First-principles data

Q: What does PBEsol give for the (010) surface of PdAu2Sn4 (C2/m) (4.2 Å film)?
A: The N(E) within ~0.2 eV of EF is 0.586 states/eV per atom.

Task: estimate the PBEsol result for a (010)-oriented Co3 Ge3 Pd1 Si1 surface (No. 8) (5.4 Å slab).
Answer: N(E) within ~0.2 eV of EF 0.622 states/eV per atom